Calculated properties

Task: estimate the HSE06 ΔSCF on r2SCAN geometries result for the Li-Ca pair (Li_{Ga}–Ca_{Ga}) in β-Ga2O3 (space group C2/m) (charge -1, on the Ga site with 4 O at 1.84 to 1.87 Å and the Ga site with 6 O at 1.94 to 2.07 Å, atom: Ca with 7 O at 2.16 to 2.89 Å, part of the defect) (remark: such values missed their lab check, which had only other elements).
Answer: Ca 2p core-level binding energy shift relative to substitutional Ca on the Ga site in charge state -1 0.94 eV

Task: estimate the r2SCAN ΔSCF result for the vacancy-Ca pair (V_{O}–Ca_{La}) in rhombohedral perovskite AlLaO3 (charge +1, atom: Ca with 11 O at 2.44 to 2.87 Å and 2 Al at 3.12 to 3.13 Å, part of the defect) (remark: such values missed their lab check, which had only other elements).
Answer: Ca 2p core-level binding energy shift relative to substitutional Ca on the La site in charge state -1 0.21 eV, initial-state Ca 2p binding-energy shift with respect to the Ca_La defect with charge -1 0.20 eV and Ca 2p XPS shift due to final-state effects (referenced to calcium substituting for lanthanum in the -1 charge state) 0.01 eV